Calculated properties

* single gas-phase pair of neutral Na and Mg atoms, lowest unrestricted SCF solution located: scalar-relativistic r2SCAN twice the total spin projection (2S_z) at 0.1 Å 3, twice the total spin projection (2S_z) at 0.125 Å 1, twice the total spin projection (2S_z) at 0.15 Å 1, twice the total spin projection (2S_z) at 0.2 Å 1, twice the total spin projection (2S_z) at 0.25 Å 1, twice the total spin projection (2S_z) at 0.3 Å 1
* gas-phase dissociation CuCp(NCMe) → Cu(NCMe) + Cp, NCMe: acetonitrile: r2SCAN-D4//ωB97X-D3(BJ) (remark: not checked against measurements) 0 K bond dissociation energy 3.46 eV
* adsorbate-free Co (0001) facet, Al atom (in CH3Al; bonded to C, and to 3 Co of the surface) of reacted AlMe3 (split into CH3Al (on Co) and 2 × CH3 (on Co)), 1.19 nm⁻² coverage: r2SCAN ΔSCF on r2SCAN+rVV10 geometries (remark: its lab check passed, but had no case like this; its calibration, in a metal, may not carry over; other products may be lower) Al 2p3/2 BE (vs. EF, one-point calibration to experiment) 72.51 eV
* bare (0001) face of ruthenium, reaction HfCp(NMe2)3 → C11H22HfN3* + H* (by C-H scission; HfCp(NMe2)3 = (cyclopentadienyl)tris(dimethylamido)hafnium) at a full inhibitor layer of ethanethiol (bound by EtSH → C2H5S* + ½ H2; 6.3 per nm²), 1.57 nm² surface unit cell, gas-phase pressure of 10 Pa: transition-state theory on rev-vdW-DF2//r2SCAN+rVV10 (remark: not checked against measurements; a product has no bond to the surface, and might desorb; an unconfirmed saddle; with estimated vibrations) lg(k_rev/s⁻¹), T = 250 °C -1.6